{"formula": "PtNiSe₄", "sg": "C2/m", "xc": "SCAN+rVV10", "computed band gap [eV]": 0.00}
{"formula": "Rb4AuBr2Cl", "sg": "P2/m", "xc": "PBEsol", "shear modulus (Hill average) [GPa]": 6.73, "Young's modulus (Hill average) [GPa]": 17.33, "Poisson's ratio (Hill average)": 0.288, "longitudinal speed of sound in a polycrystal [km/s]": 2.402, "transverse speed of sound in a polycrystal [km/s]": 1.311}